A tantalum-on-titanium substitution ($\mathrm{Ta_{Ti}}$) in TiCoSi (space group P$\bar{6}$2m, no. 189) (1 in every 9 substituted) was studied in GGA-PBEsol, where its substitution energy equals 0.48 eV.

A (110) slab of Ta$_2$WMo$_3$N$_4$ (space group P4mm, no. 99) (d$_{slab}$ = 8.5 Å) was studied in r²SCAN, where its average nearest-neighbor distance equals 2.109 Å, its height difference between the highest and lowest nuclei in the film equals 6.721 Å and its shortest interatomic distance equals 2.037 Å.